Computed values

## zirconium monocarbide (P-6m2, hexagonal)
PBE results
E_form: -0.2 eV/atom
measured: ZrC (Fm-3m): formation enthalpy = -48.5 kcal/mol (298 K)